DFT results

Si diffusion along the Σ7 (321)[-111] symmetric tilt grain boundary in bcc W
functional: DFT (r2SCAN)
remark: this method missed its lab check
relative energy of substitutional Si, referenced to the most stable Si state there: 0.00 eV
energy of substitutional Si paired with an W-site vacancy, relative to the lowest-energy Si state there: 1.72 eV
interstitial or interstitialcy Si defect energy, with the most stable Si state there as zero: 0.39 eV

the reaction CH3N(CH2)CHCH(O)N(CH3)CH3* → CH3N(CH)CHCH(O)N(CH3)CH3* + H* on Co(0001)
functional: harmonic transition-state theory on rev-vdW-DF2
remark: this method missed its lab check on barriers
log10 k_fwd (s⁻¹) at 200 °C: 10.0
log10 k_fwd (s⁻¹) at 300 °C: 10.5
log10 k_fwd (s⁻¹) at 400 °C: 10.9
common logarithm of the rate constant of the back reaction in s⁻¹ per site, at 300 °C and unit coverages: 7.6